Computed values

Crystal, Space group, System, Theory, Remark, Substitution energy [eV]
tetragonal Fe2PtPdSi2 (iron platinum palladium silicide), P4mm, "substitutional zinc impurity at the iron site, 1 out of 8", hybrid DFT (HSE06), doubtful, 0.45
tetragonal MnFe3Se4 (manganese iron selenide), P-42m, "substitutional phosphorus impurity at the selenium site, 1 out of 16", GAM, doubtful: it includes the strain energy of another functional's geometry, 1.05
LiBaAs, P-6m2, "Rb substituting for Ba, 1 in 8", DFT-PBEsol, -, 2.10
Ca2LaAlN, P2/m, "Zn substituting for Al, 1 in 6", DFT (r2SCAN), -, 0.34
wurtzite indium(III) phosphide, -, "substitutional aluminum impurity at the indium site, 1 out of 24", PET-OMAD-S (machine-learned potential), -, -0.65
anti-ThCr2Si2-type La2BiO2, -, "substitutional selenium impurity at the oxygen site, 1 out of 10", SevenNet-0 (machine-learned potential), -, 4.85
perovskite strontium stannate, Pnma, "substitutional yttrium impurity at the strontium site, 1 out of 8", DFT (r2SCAN), -, -0.34
monoclinic PbSnSSe, P21/m, "substitutional tellurium impurity at the selenium site, 1 out of 8", r2SCAN+rVV10+SOC, doubtful: it includes the strain energy of another functional's geometry, 0.47
orthorhombic ordered Cd0.25Hg0.75S0.25Te0.75, Amm2, "substitutional zinc impurity at the cadmium site, 1 out of 4", DFT-PBEsol, -, 0.16
tetragonal magnesium acetylide (MgC2), P42/mnm, "substitutional iron impurity at the magnesium site, 1 out of 16", DFT (r2SCAN), -, 2.56
CsCl-type ruthenium aluminide, -, "substitutional indium impurity at the ruthenium site, 1 out of 16", DFT (r2SCAN), -, 0.95
orthorhombic OsOCl2, Immm, "substitutional fluorine impurity at the oxygen site, 1 out of 9", SevenNet-0 (machine-learned potential), doubtful: it includes the strain energy of another functional's geometry, 0.23